Computed values

Crystal	Space group	Case	Functional	Remark	Common logarithm of the equilibrium S-to-host atom ratio in solid solution at 100 °C	Common logarithm of the equilibrium S-to-host atom ratio in solid solution at 400 °C	Common logarithm of the equilibrium S-to-host atom ratio in solid solution at 800 °C
tetragonal NbAl$_{3}$ intermetallic	I4/mmm	S at an interstitial site, in 1 bar H$_{2}$S + 1 bar H$_{2}$, provided no compound precipitates	r²SCAN	not checked against measurements	-57.7	-33.3	-21.8
cubic Ni	Fm-3m	S–vacancy complex, ferromagnetic phase exposed to S$_{2}$ at 1 bar, equilibrated vacancy population, in the absence of compound formation	RPBE	not checked against measurements	-5.4	-4.3	-3.7